hexagonal BN, oxygen incorporated on the nitrogen sublattice paired with antisite nitrogen on the boron sublattice (O$_{\mathrm{N}}$–N$_{\mathrm{B}}$), at the measured lattice, charge 0, spin 1/2, about Cs symmetry, nucleus: B with 3 N at 1.43 to 1.44 Å, 2.43 Å from the atom with the most spin, mean of 2 alike by DD-PBE0 on HSE06 geometries -> ¹¹B isotropic HFCC 12.8 MHz, ¹¹B anisotropic hyperfine constant b (A∥ = a + 2b) 2.75 MHz, e²qQ/h for ¹¹B 3.65 MHz, local spin population from Voronoi analysis 0.020 electrons
diamond (C), substitutional boron dopant paired with a substitutional aluminum dopant (B$_{\mathrm{C}}$–Al$_{\mathrm{C}}$), charge +1, spin 1/2, about Cs symmetry, nucleus: B with 3 C at 1.53 Å and 1 Al at 1.92 Å, part of the defect, 3.13 Å from the atom with the most spin by DFT-HSE06 (remark: probably depends on the cell's size; in a test radical the isotropic part was over 25% off the all-electron value) -> ¹¹B isotropic HFCC -4.27 MHz, ¹¹B anisotropic hyperfine constant b (A∥ = a + 2b) 0.84 MHz
zinc-blende SiC, boron incorporated on the silicon sublattice paired with boron incorporated on the silicon sublattice (B$_{\mathrm{Si}}$–B$_{\mathrm{Si}}$), 3C polytype, charge -1, spin 1/2, about Cs symmetry, nucleus: B with 4 C at 1.67 to 1.79 Å, part of the defect, 1.67 Å from the atom with the most spin by r2SCAN on HSE06 geometries (remark: in a test radical the isotropic part was over 25% off the all-electron value) -> ¹¹B isotropic HFCC -23.0 MHz, ¹¹B anisotropic hyperfine constant b (A∥ = a + 2b) 1.41 MHz